First-principles data

Q: What does RPBE on rescaled r2SCAN geometries give for an interstitial S atom (Sᵢ) in pentatitanium trisilicide [P6₃/mcm] (S₂ partial pressure of 1 bar, provided no compound precipitates) (remark: not checked against measurements; beyond the dilute limit, so only a formal value)?
A: The log₁₀ c_eq (dissolved S atoms per host atom, T = 100 °C) is 36.0, the log₁₀ c_eq (dissolved S atoms per host atom, T = 400 °C) is 17.3 and the log₁₀ c_eq (dissolved S atoms per host atom, T = 800 °C) is 8.7.

Task: estimate the r2SCAN meta-GGA result for the S–vacancy complex in aluminium [Fm3̄m] (vacancies in thermal equilibrium, H₂S and H₂ partial pressures of 1 bar each, neglecting compound formation) (remark: not checked against measurements).
Answer: log₁₀ c_eq (dissolved S atoms per host atom, T = 100 °C) -14.1, log₁₀ c_eq (dissolved S atoms per host atom, T = 400 °C) -8.2 and log₁₀ c_eq (dissolved S atoms per host atom, T = 800 °C) -5.3